Calculated properties

Formula; Space group; System; Functional; Remark; Formation energy [eV per atom]
Mg3HgTeSe3; R3m, rhombohedral; -; PBEsol; -; -0.86
TaCo2Ni; R-3m; -; MACE-MPA-0 (machine-learned potential); -; -0.29
InAl5Te3Se3; Cm, monoclinic; -; r2SCAN+D3(BJ); -; -0.58
CaAg2GeSi; I4mm, tetragonal; -; PBEsol; -; -0.35
NbNi2Te2Se; P21/m, monoclinic; ultrathin sheet, 1 layer; MACE-MPA-0 (machine-learned potential); doubtful: it includes the strain energy of another functional's geometry; -0.41
In8Al2AsPSb8; C222, orthorhombic; -; HSE06; -; -0.24
Co2Ni2InSb; P-6m2, hexagonal; -; r2SCAN; "not the ground state; doubtful"; 0.06
HfNb3Ag4Ge8; I4mm, tetragonal; -; r2SCAN; -; -0.17
MnIr3; P63/mmc, hexagonal; -; r2SCAN; not the ground state; -0.18
Hf2FePdSb2; I-42d; -; LDA; -; -0.69
Hf2Co3Ge; P63/mmc, hexagonal; -; optPBE-vdW; doubtful: it includes the strain energy of another functional's geometry; -0.50
BaRh2Zn; R3m, rhombohedral; -; r2SCAN+SOC; -; -0.32